formula	symmetry	case	method	frequency below which heat is carried in 100 nm grains (50%) [cm-1]	frequency below which heat is carried in 100 nm grains (90%) [cm-1]
LiCrBr₄	P2/m	evaluated at temperature T = 300 K	r2SCAN+U+rVV10	57	119
SnF4	I4/mmm	at 300 K	r2SCAN+rVV10	87	201
Rb₂Cd(SeO₃)₂	R-3m	evaluated at temperature T = 300 K	DFT (r2SCAN)	52	204
rubidium beryllium borate fluoride (RbBe₂(BO₃)F₂)	R-3c	evaluated at temperature T = 300 K	DFT (r2SCAN)	266	577